Calculated properties

[r²SCAN] zinc-blende InP, P-site O neighboring P-site N (O_P–N_P), charge 0, Cs symmetry, local vibrational mode: the 6th highest of 6, in a phonon gap (remark: its lab check passed, but had no case like this): harmonic wavenumber = 190 cm-1, harmonic wavenumber (¹⁸O in place of ¹⁶O at the defect's O) = 184 cm-1
[r²SCAN] beta-Si3N4, Si-site P neighboring Si-site P (P_Si–P_Si), charge -2, C1 symmetry, local vibrational mode: the 4th highest of 4 found about its light atoms, in a phonon gap (remark: its lab check passed, but had no case like this; further local modes may be missing): harmonic wavenumber = 795 cm-1
[rev-vdW-DF2] amorphous SiO2 with 4.1 OH/nm², band of the Si-O stretch of OH bonded to Si (mixed with the bend of OH bonded to Si; the higher in wavenumber of 2 such; one mode per cell) at the reacting site before the step O-SiHCl2* + H2O → O-SiHCl(OH)* + HCl (earlier: SiHCl3 binds at O-H and loses Cl as HCl), A_cell = 1.5 nm² (remark: such values missed their lab check in r2SCAN+rVV10; one small patch, and a learned potential made the glass): harmonic wavenumber = 974 cm-1
[HSE06 at r²SCAN's lattice] diamond cubic Si [Fd-3m, #227], N interstitial defect neighboring a Te substitutional (N_i–Te_Si), charge +1, Cs symmetry, local vibrational mode: the highest of 3: harmonic wavenumber (64-site cell, one k-point) = 1063 cm-1
[ωB97X-D3(BJ)] gaseous LaCl3⁻, doublet, anion of: lanthanum trichloride: harmonic wavenumber (mode 1 of 6 in ascending order) = 42 cm-1, harmonic wavenumber (mode 2 of 6 in ascending order) = 63 cm-1, harmonic wavenumber (mode 3 of 6 in ascending order) = 69 cm-1, harmonic wavenumber (mode 4 of 6 in ascending order) = 274 cm-1, harmonic wavenumber (mode 5 of 6 in ascending order) = 290 cm-1, harmonic wavenumber (mode 6 of 6 in ascending order) = 291 cm-1
[ωB97X-D3(BJ)] gaseous CoBr3⁺, quartet, rearranged, cation of: cobalt tribromide: harmonic wavenumber (mode 1 of 6 in ascending order) = 25 cm-1, harmonic wavenumber (mode 2 of 6 in ascending order) = 33 cm-1, harmonic wavenumber (mode 3 of 6 in ascending order) = 99 cm-1, harmonic wavenumber (mode 4 of 6 in ascending order) = 140 cm-1, harmonic wavenumber (mode 5 of 6 in ascending order) = 337 cm-1, harmonic wavenumber (mode 6 of 6 in ascending order) = 395 cm-1
[ωB97X-D3(BJ)] gaseous Nb(O)H2, name: dihydridooxoniobium: harmonic wavenumber (mode 1 of 6 in ascending order) = 502 cm-1, harmonic wavenumber (mode 2 of 6 in ascending order) = 558 cm-1, harmonic wavenumber (mode 3 of 6 in ascending order) = 635 cm-1, harmonic wavenumber (mode 4 of 6 in ascending order) = 1081 cm-1, harmonic wavenumber (mode 5 of 6 in ascending order) = 1780 cm-1, harmonic wavenumber (mode 6 of 6 in ascending order) = 1812 cm-1
[ωB97X-D3(BJ)] gaseous Sb(SH)⁻, doublet, anion of: (sulfanyl)antimony: harmonic wavenumber (mode 1 of 3 in ascending order) = 322 cm-1, harmonic wavenumber (mode 2 of 3 in ascending order) = 678 cm-1, harmonic wavenumber (mode 3 of 3 in ascending order) = 2711 cm-1
[PBEsol at r²SCAN's lattice] bixbyite In2O3 [Ia-3], interstitial N, charge +3, C2 symmetry, local vibrational mode: the 3rd highest of 3 (remark: its lab check passed, but had no case like this): harmonic wavenumber = 851 cm-1
[r²SCAN+rVV10] hydroxylated m-HfO2(001) (7.6 μ-OH per nm²), loss peak (mostly the O-H stretch of hydrogen-bonded OH bonded to two Hf) in the infrared difference spectrum (after less before, reacting groups only, field normal to the surface, 20 cm-1 line width) of the step O-H* + HfCl4 → O-HfCl3* + HCl, A_cell = 1.1 nm² (remark: such values missed their lab check in r2SCAN+rVV10; the product may have lower forms): harmonic wavenumber = 3441 cm-1
[HSE06 at r²SCAN's lattice] 4H-SiC [P63mc, #186], C interstitial neighboring a C interstitial (C_i–C_i), 4H polytype, charge +2, Cs symmetry, local vibrational mode: the highest of 4, shared by the defect's C and C: harmonic wavenumber = 1902 cm-1
[HSE06-D3(BJ)] AlN(10-10) with 1 ML NH2 atop surface Al and 1 ML H atop surface N (one per site), band of the Al-N stretch of NH bonded to Al and Hf (mixed with the Hf-N stretch of NH bonded to Al and Hf; wag of NH2 bonded to Al and Hf; one mode per cell) at the reacting site after the step N-H* + HfCl4 → N-HfCl3* + HCl, A_cell = 0.9 nm² (remark: the product may have lower forms): harmonic wavenumber = 846 cm-1
[ωB97X-D3(BJ)] gaseous VO2Cl⁻, doublet, anion of: chlorodioxovanadium: harmonic wavenumber (mode 1 of 6 in ascending order) = 118 cm-1, harmonic wavenumber (mode 2 of 6 in ascending order) = 165 cm-1, harmonic wavenumber (mode 3 of 6 in ascending order) = 276 cm-1, harmonic wavenumber (mode 4 of 6 in ascending order) = 410 cm-1, harmonic wavenumber (mode 5 of 6 in ascending order) = 986 cm-1, harmonic wavenumber (mode 6 of 6 in ascending order) = 1018 cm-1
[ωB97X-D3(BJ)] gaseous SeI3⁺, singlet, cation of: selenium triiodide: harmonic wavenumber (mode 1 of 6 in ascending order) = 71 cm-1, harmonic wavenumber (mode 2 of 6 in ascending order) = 71 cm-1, harmonic wavenumber (mode 3 of 6 in ascending order) = 98 cm-1, harmonic wavenumber (mode 4 of 6 in ascending order) = 249 cm-1, harmonic wavenumber (mode 5 of 6 in ascending order) = 280 cm-1, harmonic wavenumber (mode 6 of 6 in ascending order) = 280 cm-1
[HSE06 at r²SCAN's lattice] cubic Sc2O3, H interstitial defect neighboring O-site N (H_i–N_O), charge 0, C1 symmetry, local vibrational mode: the highest of 2, mainly a stretch of N-H: harmonic wavenumber = 3361 cm-1
[r²SCAN+rVV10] dimerized Ge(100)-(2×1) slab with one Ge–OH and one Ge–H bond per dimer (all Ge–OH on the same side of the row), band of the rock of CH2 bonded to C and N (mixed with the rock of CH3 bonded to C; the lower in wavenumber of 2 such; 2 modes per cell) at the reacting site after the step O-H* + Hf(NEtMe)4 → O-Hf(NEtMe)3* + HNEtMe, A_cell = 1.3 nm² (remark: the product may have lower forms): harmonic wavenumber (intensity-weighted mean) = 796 cm-1, harmonic wavenumber with D in place of H = 588 cm-1
[PBEsol at r²SCAN's lattice] monoclinic ZrO2, Zr-site Si (Si_Zr), charge 0, C1 symmetry, local vibrational mode: the 3rd highest of 3 (remark: its lab check passed, but had no case like this; the structure may be metastable in r2SCAN; may lie within the host's longitudinal optical band): harmonic wavenumber = 804 cm-1
[HSE06 at r²SCAN's lattice] α-Al2O3 [R-3c, #167], O-site N neighboring Al-site Hf (N_O–Hf_Al), charge 0, C1 symmetry, local vibrational mode: the only one (remark: its lab check passed, but had no case like this; the structure may be metastable in r2SCAN; may lie within the host's longitudinal optical band): harmonic wavenumber = 926 cm-1
[r²SCAN] InGaZnO4 [P2/m, #10], O-site N (N_O), Ga and Zn ordered in rows, charge +4, C1 symmetry, local vibrational mode: the highest of 3 found about its light atoms (remark: its lab check passed, but had no case like this; further local modes may be missing): harmonic wavenumber = 1103 cm-1, harmonic wavenumber (¹⁵N in place of ¹⁴N at the defect's N) = 1080 cm-1, harmonic wavenumber (¹⁸O in place of ¹⁶O at an O 1.35 Å from the defect's N) = 1086 cm-1
[HSE06 at r²SCAN's lattice] β-Ga2O3 [C2/m], interstitial N, charge -1, at a 3-fold site of O, Cs symmetry, local vibrational mode: the only one, mainly a stretch of O-N (remark: its lab check passed, but had no case like this): harmonic wavenumber = 1089 cm-1
[r²SCAN+rVV10] otherwise H-covered Si0.25Ge0.75(001)-2×1, band of the symmetric Si-H stretch of SiH3 bonded to Si (2 modes per cell) at the reacting site after the step Si2H6(g) → SiH3* + SiH3* (at the two atoms of one dimer (bare Si and bare Si)), 2.5 nm² cell (remark: the product may have lower forms): harmonic wavenumber (intensity-weighted mean) = 2194 cm-1, anharmonic wavenumber (Morse estimate) = 2117 cm-1, harmonic wavenumber with D in place of H = 1561 cm-1
[ωB97X-D3(BJ)] gaseous HfH2Cl⁻, singlet, anion of: chlorodihydridohafnium: harmonic wavenumber (mode 1 of 6 in ascending order) = 158 cm-1, harmonic wavenumber (mode 2 of 6 in ascending order) = 176 cm-1, harmonic wavenumber (mode 3 of 6 in ascending order) = 304 cm-1, harmonic wavenumber (mode 4 of 6 in ascending order) = 392 cm-1, harmonic wavenumber (mode 5 of 6 in ascending order) = 1199 cm-1, harmonic wavenumber (mode 6 of 6 in ascending order) = 1455 cm-1
[r²SCAN+rVV10] Co(0001), with a full layer of H in fcc hollows, band of the in-plane vibration of H bonded to three Co (the 4th highest in wavenumber of 4 such; 6 modes per cell), A_cell = 0.8 nm² (remark: such values missed their lab check in r2SCAN+rVV10): harmonic wavenumber (intensity-weighted mean) = 927 cm-1, harmonic wavenumber with D in place of H = 656 cm-1
[r²SCAN] wurtzite GaN, Ga vacancy neighboring Ga-site B (V_Ga–B_Ga), charge -3, C1 symmetry, further mode above the host's phonon bands: the highest of 2, largest on an N with 3 Ga as neighbours (remark: the defect has a further local mode, which wasn't calculated; further local modes may be missing): harmonic wavenumber = 804 cm-1
[HSE06 at r²SCAN's lattice] zinc-blende SiGe [F-43m], interstitial H, an ordered alloy, charge -1, C3v symmetry, local vibrational mode: the 3rd highest of 3, mostly of atoms other than the defect's H, 2-fold degenerate: harmonic wavenumber (64-site cell, one k-point) = 431 cm-1
[RPBE at r²SCAN's lattice] zinc-blende ZnTe, H interstitial defect neighboring Te-site N (H_i–N_Te), charge 0, C3v symmetry, local vibrational mode: the 2nd highest of 5, a bend or wag of H across its bond to N, 2-fold degenerate: harmonic wavenumber (64-site cell, one k-point) = 852 cm-1
[ωB97X-D3(BJ)] gaseous Nb(O)H, name: hydridooxoniobium: harmonic wavenumber (mode 1 of 3 in ascending order) = 523 cm-1, harmonic wavenumber (mode 2 of 3 in ascending order) = 1065 cm-1, harmonic wavenumber (mode 3 of 3 in ascending order) = 1754 cm-1
[r²SCAN] diamond (C), O interstitial defect (O_i), charge 0, C2 symmetry, local vibrational mode: the highest of 2 found about its light atoms, an asymmetric C-O-C stretch: harmonic wavenumber = 1941 cm-1, harmonic wavenumber (¹⁸O in place of ¹⁶O at the defect's O) = 1875 cm-1